Compound  Case  Theory  Remark  E_ads of the molecule (negative = bound) [eV]
amorphous SiO2 surface with an OH density of 4.1 nm⁻²  bis(ethylcyclopentadienyl)ruthenium adsorbed on a full inhibitor layer of HCOOH (bound by HCOOH + OH* → CHO2* + H2O; 4.1 per nm²), lateral cell area: 1.45 nm²  r2SCAN+rVV10  not checked against measurements; one patch of a glass that a learned potential made; the slab has a lower form  -0.87